Simulation summary

- Pt6CoMn [P4/mmm], neutral Pt vacancy (V_Pt) (next to 4 Mn and 8 Pt), 32 atoms per supercell: PBEsol+DMFT (remark: not the ground state) largest lasting moment of a d shell in the paramagnet 3.993 μB, largest instantaneous moment of a d shell 4.092 μB
- RuIrCo [I4mm], Pd substituting for Ru, 1 in 9: PBEsol+DMFT largest lasting moment of a d shell in the paramagnet 0.586 μB, largest instantaneous moment of a d shell 1.612 μB
- Fe13Si3 [Pm-3m], neutral Fe vacancy (V_Fe) (site 2 of 4), 32 atoms per supercell: PBEsol+DMFT largest lasting moment of a d shell in the paramagnet 2.193 μB, largest instantaneous moment of a d shell 2.507 μB
- Ni4CaO8 [R-3m], Pd dopant on a Ni site (Pd_Ni) (site 1 of 2), sublattice concentration 1/8: PBEsol+DMFT largest lasting moment of a d shell in the paramagnet 1.753 μB, largest instantaneous moment of a d shell 1.827 μB
- PtCo3 [I4/mmm]: PBEsol+DMFT largest lasting moment of a d shell in the paramagnet 1.113 μB, largest instantaneous moment of a d shell 1.739 μB
- FeIn2Se4 (iron indium selenide) [I-42m], Zn dopant on a Fe site (Zn_Fe), sublattice concentration 1/5: PBEsol+DMFT largest lasting moment of a d shell in the paramagnet 3.389 μB, largest instantaneous moment of a d shell 3.455 μB
- CrCoAl5 [P4/mmm], neutral Cr-on-Co antisite, 28-atom cell: PBEsol+DMFT largest lasting moment of a d shell in the paramagnet 2.968 μB, largest instantaneous moment of a d shell 3.336 μB
- Al2PdFe2B2 [Cmmm]: PBEsol+DMFT largest lasting moment of a d shell in the paramagnet 0.686 μB, largest instantaneous moment of a d shell 1.772 μB